Ca5Ni2Sb (I4/mcm, #140); r2SCAN; mean Bader charge on calcium atoms: 1.26 e; mean Bader charge on nickel atoms: -1.97 e; mean Bader charge on antimony atoms: -2.34 e
LaPTe (P21/m); r2SCAN+rVV10; mean Bader charge on lanthanum atoms: 1.65 e; mean Bader charge on phosphorus atoms: -0.66 e; mean Bader charge on tellurium atoms: -0.99 e
Tl2PbHfS4 (C2/c); r2SCAN+rVV10; mean Bader charge on thallium atoms: 0.61 e; mean Bader charge on lead atoms: 1.08 e; mean Bader charge on hafnium atoms: 2.23 e; mean Bader charge on sulfur atoms: -1.13 e
Hf6Fe5Cu (Immm, #71); r2SCAN; mean Bader charge on hafnium atoms: 1.28 e; mean Bader charge on iron atoms: -1.32 e; mean Bader charge on copper atoms: -1.10 e
AgIn5O8 (F-43m, #216); r2SCAN; mean Bader charge on silver atoms: 0.63 e; mean Bader charge on indium atoms: 1.92 e; mean Bader charge on oxygen atoms: -1.28 e
Ca3V2Si3O12 (P-1, #2); r2SCAN+U; mean Bader charge on calcium atoms: 1.61 e; mean Bader charge on vanadium atoms: 2.01 e; mean Bader charge on silicon atoms: 3.30 e; mean Bader charge on oxygen atoms: -1.56 e
Sc4Mg3Ag (P4/mmm); r2SCAN; mean Bader charge on scandium atoms: 1.09 e; mean Bader charge on magnesium atoms: -0.75 e; mean Bader charge on silver atoms: -2.11 e
C22H18O8 (P-1, #2); r2SCAN+rVV10; mean Bader charge on carbon atoms: 0.23 e; mean Bader charge on hydrogen atoms: 0.27 e; mean Bader charge on oxygen atoms: -1.23 e
Fe4SnP12 (Im-3); r2SCAN; mean Bader charge on iron atoms: 0.40 e; mean Bader charge on tin atoms: 1.00 e; mean Bader charge on phosphorus atoms: -0.22 e
Mn5Ge2 (Ibam); r2SCAN; mean Bader charge on manganese atoms: 0.42 e; mean Bader charge on germanium atoms: -1.04 e
Ni7GeP2 (I4/mmm, #139); r2SCAN; mean Bader charge on nickel atoms: 0.09 e; mean Bader charge on germanium atoms: 0.14 e; mean Bader charge on phosphorus atoms: -0.37 e
Tm2Au2Sn (P42/mnm); r2SCAN; mean Bader charge on thulium atoms: 1.69 e; mean Bader charge on gold atoms: -1.48 e; mean Bader charge on tin atoms: -0.42 e
Hf3VZn8 (R3m); r2SCAN; mean Bader charge on hafnium atoms: 1.18 e; mean Bader charge on vanadium atoms: 0.63 e; mean Bader charge on zinc atoms: -0.52 e
Zn4In (Cmcm, #63); r2SCAN; mean Bader charge on zinc atoms: -0.03 e; mean Bader charge on indium atoms: 0.14 e
Ni5In3Ge2 (Cmcm, #63); r2SCAN; mean Bader charge on nickel atoms: -0.23 e; mean Bader charge on indium atoms: 0.36 e; mean Bader charge on germanium atoms: 0.04 e
Li(H2S)(SH) (C2/m); r2SCAN+rVV10; mean Bader charge on lithium atoms: 0.88 e; mean Bader charge on hydrogen atoms: 0.08 e; mean Bader charge on sulfur atoms: -0.56 e
Cs2AlF5 (Pmn21, #31); r2SCAN; mean Bader charge on cesium atoms: 0.93 e; mean Bader charge on aluminum atoms: 2.63 e; mean Bader charge on fluorine atoms: -0.90 e
Eu2Mo3O12 (Pba2, #32); r2SCAN; mean Bader charge on europium atoms: 2.24 e; mean Bader charge on molybdenum atoms: 2.75 e; mean Bader charge on oxygen atoms: -1.06 e
Y3ScRh8 (R3m, #160); r2SCAN; mean Bader charge on yttrium atoms: 1.66 e; mean Bader charge on scandium atoms: 1.60 e; mean Bader charge on rhodium atoms: -0.82 e
TiAuGa (F-43m, #216); r2SCAN; mean Bader charge on titanium atoms: 1.55 e; mean Bader charge on gold atoms: -1.77 e; mean Bader charge on gallium atoms: 0.22 e
CdZnSi2P4 (I-4, #82); r2SCAN; mean Bader charge on cadmium atoms: 0.62 e; mean Bader charge on zinc atoms: 0.69 e; mean Bader charge on silicon atoms: 2.12 e; mean Bader charge on phosphorus atoms: -1.39 e
CuNi2Ti3(PO4)6 (P1, #1); r2SCAN+U; mean Bader charge on copper atoms: 1.42 e; mean Bader charge on nickel atoms: 1.47 e; mean Bader charge on titanium atoms: 2.48 e; mean Bader charge on phosphorus atoms: 3.90 e; mean Bader charge on oxygen atoms: -1.47 e
KTlGeS3 (C2/m, #12); r2SCAN+rVV10; mean Bader charge on potassium atoms: 0.85 e; mean Bader charge on thallium atoms: 0.61 e; mean Bader charge on germanium atoms: 1.40 e; mean Bader charge on sulfur atoms: -0.95 e
Y3CoIn3Ge2 (P-62m, #189); r2SCAN; mean Bader charge on yttrium atoms: 1.58 e; mean Bader charge on cobalt atoms: -0.85 e; mean Bader charge on indium atoms: -0.24 e; mean Bader charge on germanium atoms: -1.59 e
ordered Cs0.5K0.5C (Pnma, #62); r2SCAN; mean Bader charge on cesium atoms: 0.80 e; mean Bader charge on potassium atoms: 0.81 e; mean Bader charge on carbon atoms: -0.80 e
Sr4Ag3Bi8 (P-4m2); r2SCAN+rVV10; mean Bader charge on strontium atoms: 1.35 e; mean Bader charge on silver atoms: -0.36 e; mean Bader charge on bismuth atoms: -0.54 e
LiScTiO4 (Imma, #74); r2SCAN; mean Bader charge on lithium atoms: 0.91 e; mean Bader charge on scandium atoms: 2.07 e; mean Bader charge on titanium atoms: 2.31 e; mean Bader charge on oxygen atoms: -1.32 e
Ba3ScZn4 (P4/mmm); r2SCAN; mean Bader charge on barium atoms: 1.00 e; mean Bader charge on scandium atoms: 1.40 e; mean Bader charge on zinc atoms: -1.10 e
W2TeSe2S (P3m1, #156); r2SCAN+rVV10; mean Bader charge on tungsten atoms: 1.13 e; mean Bader charge on tellurium atoms: -0.31 e; mean Bader charge on selenium atoms: -0.59 e; mean Bader charge on sulfur atoms: -0.76 e
LaZn2Sb2 (P-3m1, #164); r2SCAN+rVV10; mean Bader charge on lanthanum atoms: 1.49 e; mean Bader charge on zinc atoms: 0.23 e; mean Bader charge on antimony atoms: -0.97 e
NaAgFeF6 (P42nm, #102); r2SCAN+U; mean Bader charge on sodium atoms: 0.91 e; mean Bader charge on silver atoms: 1.30 e; mean Bader charge on iron atoms: 2.15 e; mean Bader charge on fluorine atoms: -0.73 e
RbAmO2 (P63/mmc, #194); r2SCAN; mean Bader charge on rubidium atoms: 0.80 e; mean Bader charge on americium atoms: 1.96 e; mean Bader charge on oxygen atoms: -1.38 e